According to r2SCAN on r2SCAN+rVV10 geometries, a surface Ta atom (bonded to 10 Ta, and to F and S of the adsorbate; level with the adsorbate-free surface's top heavy atom; one of 2 alike) beside reacted SF6 (split into FS (on Ta) and 5 × F (on Ta)) on bare Ta(110) (coverage 0.81 per nm²) (remark: other products may be lower) has a ground-state Bader charge of Ta of 0.43 e and an atoms-in-molecules (AIM) charge on Ta with the core vacancy present and its charge counted of -0.23 e.